Co2CuAl2 intermetallic (No. 8) by PBEsol → average DOS within approximately ±0.4 eV of the Fermi level 0.874 states/eV per atom, spin polarization near E_F -32.63 %, maximum zone-centre phonon frequency ω_max of the modelled cell 445.7 cm-1, maximum site-projected spin moment 1.083 Bohr magnetons
TaNbW2C2 (tantalum niobium tungsten carbide) (No. 6) by r2SCAN → average DOS within approximately ±0.4 eV of the Fermi level 0.375 states/eV per atom
Ti6HfNb2In3 intermetallic (No. 65), +2.4% biaxial strain in the (001) plane by PBEsol → average DOS within approximately ±0.4 eV of the Fermi level 1.238 states/eV per atom, strain-induced change in total energy 9.563 meV atom⁻¹, average in-plane stress (tensile positive) 3.507 GPa
BaAg3Pb intermetallic (No. 42) by optB86b-vdW → average DOS within approximately ±0.4 eV of the Fermi level 0.472 states/eV per atom
A15 Nb3Ir by vdW-DF2 → average DOS within approximately ±0.4 eV of the Fermi level 0.826 states/eV per atom
Zr8FeNi3 intermetallic (No. 89) by r2SCAN → average DOS within approximately ±0.4 eV of the Fermi level 1.107 states/eV per atom, maximum zone-centre phonon frequency ω_max of the modelled cell 218.8 cm-1, enthalpy of mixing ΔH_mix from the I4/mcm end members Zr2Ni and Zr2Fe 8.516 meV atom⁻¹
LaCd2 intermetallic (No. 191) by PBEsol → average DOS within approximately ±0.4 eV of the Fermi level 0.692 states/eV per atom
Ti4AlAg3 intermetallic (No. 139) by r2SCAN → average DOS within approximately ±0.4 eV of the Fermi level 1.129 states/eV per atom, maximum zone-centre phonon frequency ω_max of the modelled cell 306.7 cm-1, enthalpy of mixing ΔH_mix from the P4/mmm end members TiAl and TiAg 4.961 meV atom⁻¹
BaIrRhB2 (barium iridium rhodium boride) (No. 22) by vdW-DF-cx → average DOS within approximately ±0.4 eV of the Fermi level 0.267 states/eV per atom
TaTiW8 intermetallic (No. 2) by LDA (VWN) → average DOS within approximately ±0.4 eV of the Fermi level 0.507 states/eV per atom
SrPd3Au2 intermetallic (No. 65) by PBEsol (remark: doubtful: the average over energy may be far from the value at the Fermi level itself, and can even change the other way) → average DOS within approximately ±0.4 eV of the Fermi level 0.602 states/eV per atom
Sb2AsSe (C2/m) by PBEsol (remark: doubtful: the cells may differ in a second way, such as a distortion that only some of them made, so their differences needn't come from the stated change) → average DOS within approximately ±0.4 eV of the Fermi level 0.480 states/eV per atom, maximum zone-centre phonon frequency ω_max of the modelled cell 153.3 cm-1
Hf3TiSe5Te3 (No. 156), at 2 GPa by BEEF-vdW → average DOS within approximately ±0.4 eV of the Fermi level 0.316 states/eV per atom
Zr3TiAg2Cu2 intermetallic (No. 107) by PBEsol → average DOS within approximately ±0.4 eV of the Fermi level 0.585 states/eV per atom, isotropic shear modulus μ (Hill approximation) 50.86 GPa, polycrystalline Young's modulus (Hill) 134.6 GPa, maximum zone-centre phonon frequency ω_max of the modelled cell 244.0 cm-1, enthalpy of mixing ΔH_mix from the P4mm end members Ti2AgCu and Zr2AgCu 17.37 meV atom⁻¹, VRH Poisson's ratio 0.323
YRhC2 (yttrium rhodium carbide) (No. 5) by LDA → average DOS within approximately ±0.4 eV of the Fermi level 0.232 states/eV per atom
ordered CrTe1.25Se0.75 (No. 146) by LDA → average DOS within approximately ±0.4 eV of the Fermi level 0.642 states/eV per atom, spin polarization near E_F 8.08 %, maximum site-projected spin moment 2.810 Bohr magnetons